Simulation summary

Co5Ni4Ag3 (Cm) by GGA-PBEsol -> mass density 9.800 g/cc, nearest-neighbor distance averaged over all atoms 2.430 angstrom, lattice constant a 9.345 angstrom, cell length b 2.582 angstrom, cell parameter along the c axis 12.62 angstrom, β (conventional cell) 108.4 °
Ba3InSe4Cl (I4/mcm), neutral interstitial Li (Li_i), cell size N_atoms = 36 by r2SCAN meta-GGA -> net magnetic moment of the simulation cell (spin only) 1 μB, maximum spin magnetic moment on a single atom 0.171 μB
Zr2Ti2Si3GeTe4 (Fmm2) by GGA-PBEsol -> density of states N(E) averaged over approximately E_F ± 0.4 eV 0.276 states/eV per atom, arithmetic mean of the Voigt and Reuss shear moduli 59.44 GPa, VRH-averaged elastic modulus E 143.1 GPa, highest Γ-point phonon frequency of the simulation cell 335.8 cm^-1, mixing enthalpy with respect to P4mm ZrTiGe2Te2 and P4mm ZrTiSi2Te2 4.282 meV atom⁻¹, ν_VRH 0.203
Ti2Ni, (101) film, about 14 Å thick ({310} on the underlying cubic axes) by r2SCAN meta-GGA -> workfunction 3.12 eV
Hf4CN (I4_1md) by vdW-DF2 (remark: doubtful: it includes the strain energy of another functional's geometry) -> ΔE_f -0.87 eV atom⁻¹
SnGe2 (001) surface (Imma), 9.0 Å thick hydrogen-passivated film by r²SCAN+rVV10 -> ionization potential (IP) 4.38 eV
Cs2RuO2Cl4 (I4/mmm) by GGA-PBEsol -> lowest Γ-point phonon frequency excluding acoustic modes (imaginary reported as negative) -111.1 cm^-1
Ti2Pt9In (P4/mmm), substitutional Mo on the Ti site (Mo_Ti), 1 out of 4 by HSE06 hybrid DFT -> density of states N(E) averaged over approximately E_F ± 0.4 eV 0.307 states/eV per atom, spin polarization around the Fermi energy 14.80 %, net magnetic moment of the simulation cell (spin only) 0.895 μB, maximum spin magnetic moment on a single atom 0.824 μB
BaPtAl2 (Cmcm) by HSE12s -> theoretical energy gap 0.00 eV
CoAl6Si2 (P31m), neutral vacant Si site (Va_Si), pure-element reservoirs, 27-atom supercell by optB86b-vdW (remark: doubtful: it includes the strain energy of another functional's geometry) -> energy of formation 1.22 eV
Pd5Zn (10-10) surface (P-62m), 16.3 Å thick film by MS-B86bl -> workfunction 4.45 eV
Sc2PdAg (Fm-3m) by r2SCAN meta-GGA -> lattice constant a 6.705 angstrom, mass density 6.704 g/cc, nearest-neighbor distance averaged over all atoms 2.903 angstrom, closest atom–atom distance 2.903 angstrom
SrFe2PAs (I4mm), substitutional Ga on the As site (Ga_As), 1 out of 5 by PBEsol+DMFT -> max. long-lived d moment (PM state) 0.339 μB, maximum equal-time d-shell moment 1.751 μB
LaPd2Ga (R-3m) by r2SCAN meta-GGA -> density of states N(E) averaged over approximately E_F ± 0.4 eV 0.530 states/eV per atom
Sr6ZrO8 (Fm-3m), S substituting for O (6-fold site), 12.5% S by GW (G0W0 from r²SCAN) -> theoretical maximum gap around the Fermi energy 4.809 eV, theoretical highest occupied to lowest unoccupied eigenvalue gap 4.809 eV
rhombohedral Ba2BiTaO6, substitutional Ge on the Ta site (Ge_Ta), 1 out of 4 by r2SCAN meta-GGA -> lattice constant a 6.028 angstrom, cell parameter along the c axis 14.67 angstrom, avg. dopant–NN distance (6 neighbors) 1.948 angstrom, atomic volume change ΔΩ/Ω_0 -2.466 %
Fe2NiAl3 (P4/mmm), substitutional Pb on the Al site (Pb_Al) (next to 6 Al and 8 Fe), 1 out of 12 by r2SCAN meta-GGA -> density of states N(E) averaged over approximately E_F ± 0.4 eV 0.626 states/eV per atom, spin polarization around the Fermi energy -43.00 %, maximum spin magnetic moment on a single atom 0.395 μB
ZnSb2 (P2_1/c) by HSE06 hybrid DFT -> lattice constant a 10.18 angstrom, cell length b 8.532 angstrom, cell parameter along the c axis 8.881 angstrom, mass density 5.451 g/cc, nearest-neighbor distance averaged over all atoms 2.659 angstrom, β (conventional cell) 102.6 °
CeSb (001) surface (Fm-3m), 9.4 Å thick film by GGA-PBEsol -> theoretical energy gap 0.00 eV [measured: bulk CeSb (Fm-3m): band gap = 0 eV (a metal, no gap)]
SiBiSe3 (R-3), In substituting for Si, 1 in 6 by rVV10 (remark: doubtful) -> net magnetic moment of the simulation cell (spin only) 0.111 μB, maximum spin magnetic moment on a single atom 0.012 μB
Sc5PS4 (Immm), neutral vacant S site (Va_S) (site 2 of 2), pure-element reservoirs, 30-atom supercell by PET-MAD-S 1.6 (machine-learned potential) -> energy of formation 4.33 eV
Sc4Pt3Ag (R-3m), Ta substituting for Sc (8-fold site), 1 in 16 by HISS -> density of states N(E) averaged over approximately E_F ± 0.4 eV 0.460 states/eV per atom
TaPd6Bi (P4/mmm), neutral vacant Pd site (Va_Pd) (next to 8 Pd and 4 Ta), pure-element reservoirs, 32-atom supercell by DFT-LDA (remark: doubtful: it includes the strain energy of another functional's geometry) -> energy of formation 2.32 eV
LaYMg6 (P4/mmm) by r2SCAN meta-GGA -> density of states N(E) averaged over approximately E_F ± 0.4 eV 0.442 states/eV per atom, arithmetic mean of the Voigt and Reuss shear moduli 28.51 GPa, VRH-averaged elastic modulus E 69.07 GPa, stiffness matrix element C11 88.07 GPa, stiffness matrix element C12 4.01 GPa, stiffness matrix element C13 28.60 GPa